* rhombohedral As₂S₂Te (R3m, #160), at the lattice parameters of Sb₂S₂Te: rVV10 (remark: without LO-TO splitting) maximum zone-center phonon frequency (no LO-TO splitting) 222 cm^-1
* tetragonal Ag₂BaPb₂ (I4/mmm, #139): optB86b-vdW formation energy -0.27 eV/atom
* hexagonal ordered MoGe₀.₂₅Sn₀.₇₅ (P6̄m2, #187): hybrid DFT (HSE06) (remark: without LO-TO splitting) maximum zone-center phonon frequency (no LO-TO splitting) 261 cm^-1
* tetragonal GaSb₃Zr₂ (P4̄m2, #115): BLYP density of states within about 0.2 eV of the Fermi energy 0.452 states/eV per atom
* orthorhombic ordered In₀.₅Ga₀.₅P₀.₅Sb₀.₅ (Pmm2, #25): DFT (LDA) atomic volume 26.1 Å^3/atom
* AgCNS (R3m): DFT (r2SCAN) frequency of the lowest Γ-point optical mode (negative values denote imaginary frequencies) 50.32 cm^-1
* orthorhombic beryllium silicon nitride (Pna2₁, #33), ε_biax = +0.8% in the (001) plane: evGW0@r2SCAN theoretical smallest direct gap 7.251 eV
* rhombohedral CaMgTe₂ (R3̄m, #166): ωB97X theoretical band gap 6.49 eV
* rhombohedral Ba₂LaO₆Ru (R3̄, #148): DFT (r2SCAN) (remark: not the ground state) frequency of the lowest Γ-point optical mode (negative values denote imaginary frequencies) 37.32 cm^-1
* tetragonal ordered La₃Zn₂Al₀.₅In₀.₅ (I4/mmm, #139): HISS theoretical band gap 0.00 eV
* CuAg2C3N3SeS2 (Cm): SevenNet-0 (machine-learned potential) atomic volume 22.1 Å^3/atom
* cubic AuGaTi (F4̄3m, #216), ε_biax = -3.6% in the (001) plane: MS2 strain energy per atom 22.34 meV atom⁻¹, average in-plane normal stress (+ tensile, − compressive) -5.155 GPa
* Ta2AsPO10 (P-4m2): WC (remark: doubtful: it includes the strain energy of another functional's geometry) formation energy -2.27 eV/atom
* tetragonal Al₂Se₃ (aluminium selenide) (I4₁md, #109): DFT (PBEsol) formation energy -0.80 eV/atom [expt.: Al2Se3 (phase not stated): formation enthalpy = -135 kcal/mol (298 K)]
* cubic tin monotelluride, [001] axis strained uniaxially by -1.5%: DFT (PBEsol) mass density 6.692 g/cm^3, average nearest-neighbor distance 3.095 Å, smallest first-neighbour distance of tellurium 3.095 Å, longest center-to-vertex distance in the Te coordination polyhedron 3.142 Å, avg. transverse strain εT 0.002 % [expt.: unstrained SnTe (Fm-3m): density = 6.45 g/cm³ (298 K)]
* orthorhombic ClH₂HgN (Pmma, #51), [010] axis strained uniaxially by +0.5%: r2SCAN+rVV10 strain energy per atom 0.015 meV atom⁻¹, stress along the uniaxial loading direction (positive for tension) 0.085 GPa